Simulation summary

rhombohedral Tl₆IrO₁₂ in No. 148 / r2SCAN / E_f -0.77 eV atom⁻¹
orthorhombic Y₂Mn₃P₄ in No. 64 / r2SCAN+rVV10 / E_f -0.96 eV atom⁻¹
TlSe-type TlInS2 in I4/mcm / r2SCAN / E_f -0.68 eV atom⁻¹
tetragonal BeSi(AsO₄)₂ in No. 81 / r2SCAN / E_f -1.98 eV atom⁻¹
triclinic Fe₂O₃ in No. 1 / r2SCAN+U / E_f -1.63 eV atom⁻¹; vs experimental value: Fe2O3 (R-3c): formation enthalpy = -825 kJ/mol, or -1.71 eV/atom (dehydrated at 400 C)
monoclinic InTaO in No. 12 / r2SCAN / E_f -1.36 eV atom⁻¹
triclinic HfO(CO₃) in No. 2 / r2SCAN+rVV10 / E_f -2.41 eV atom⁻¹
cubic TiMnRuGa in No. 216 / r2SCAN+rVV10 / E_f -0.50 eV atom⁻¹